Computed values

- Mg2BeB2O6 (Pnn2): MACE-MPA-0 (machine-learned potential) (remark: doubtful: the cell and its end members may not have kept one structure) mixing energy relative to Mg$_3$B$_2$O$_6$ and Be$_3$B$_2$O$_6$ in the Pnnm structure 67.29 meV/atom
- B2 Be2 Mg1 O6 (Pnnm): MACE-MPA-0 (machine-learned potential) (remark: doubtful: the cell and its end members may not have kept one structure) mixing energy relative to Mg$_3$B$_2$O$_6$ and Be$_3$B$_2$O$_6$ in the Pnnm structure 95.60 meV/atom